Computed values

According to AMSET (r2SCAN's bands fitted to HSE06's, with spin-orbit coupling), 2H-MoSeS (P63mc) (temperature: 300, bands: hse06, carriers: holes, doping: 19) has a rate at which polar phonons scatter holes in the pure crystal at 300 K of 1.8 per ps and a Seebeck coefficient with 10¹⁹ holes per cm³ at 300 K by AMSET of 312 μV/K.
According to AMSET (r2SCAN's bands fitted to HSE06's, with spin-orbit coupling), CuBe2BS4 (I-4) (temperature: 300, bands: hse06, carriers: holes, doping: 19) has a rate at which polar phonons scatter holes in the pure crystal at 300 K of 7.8 per ps and a Seebeck coefficient with 10¹⁹ holes per cm³ at 300 K by AMSET of 338 μV/K.
At the r2SCAN level, Ge2SbP3 (Pnma) (temperature: 300, carriers: holes, doping: 19) shows a rate at which polar phonons scatter holes in the pure crystal at 300 K of 8.3 per ps, a holes' deformation potential of 2.4 eV, an electronic permittivity, as AMSET was given it of 9.7, a static permittivity, as AMSET was given it of 10.6 and a polar phonon's effective energy of 32 meV.